First-principles data

With GGA-PBEsol, we obtain for Al₂YLuO₆ (space group I4̄2m) a mean electron mass of 0.68 electron masses.

Calculations on Ga3Al4As7 (space group R3m) (R3m order with 29% unlike pairs) with GGA-PBE yield a mean electron mass of 0.06 electron masses.

Calculations on Sn3SiO8 (space group Cmmm) (at 20 GPa) with AM05 yield a mean electron mass of 0.26 electron masses.

Calculations on GeSiO₄ (space group C2) with LDA yield a mean electron mass of 0.55 electron masses.

Calculations on Zn₂CdMgO₄ (space group Amm2) (+1.2% biaxial strain in the (001) plane) with PBEsol+D3(BJ) yield a mean electron mass of 0.17 electron masses.

With SCAN, we obtain for Ti₃HfO₈ (space group C222) (+1.5% uniaxial strain along [100]) a mean electron mass of 0.72 electron masses.

Calculations on BaPbHf2O6 (space group P4/mmm) (+2.25% shear strain between [110] and [001]) with LDA yield a mean electron mass of 0.85 electron masses.

With mBJ, we obtain for Sr2HfSnO6 (space group P4/mmm) (at 5 GPa) a mean electron mass of 0.37 electron masses.